Calculations on an unsupported (111) nanosheet of 5 cation layers taken from the cubic P4̄3m polymorph of HfO₂ (with 2 × (O replaced by 2 F) on each face per 44 Å² cell) with r2SCAN+rVV10 (remark: not checked against measurements; the film left that phase as it relaxed, and what it became depends on the search) yield an effective co-ordination number of cation layer 1, counting inwards from each face and averaging the two of 5.6, an effective co-ordination number of cation layer 2, counting inwards from each face and averaging the two of 6.0 and an effective co-ordination number of cation layer 3, counting inwards from each face and averaging the two of 6.1.